W3Ti2Si2C7 in R3m (at 6 GPa) was studied in optB88-vdW (remark: doubtful: the average over energy may be far from the value at the Fermi level itself, and can even change the other way), where its near-Fermi-level density of states (DOS, window half-width ≈ 0.4 eV) equals 0.402 states/eV per atom.
Hf4ZrS8Te2 in P3m1 was studied in r2SCAN+rVV10, where its near-Fermi-level density of states (DOS, window half-width ≈ 0.4 eV) equals 0.220 states/eV per atom, its isotropic shear modulus μ (Hill approximation) equals 23.38 GPa, its Young's modulus (Voigt–Reuss–Hill average) equals 57.20 GPa, its c11 equals 123.2 GPa, its c12 equals 23.22 GPa and its c13 equals 9.51 GPa.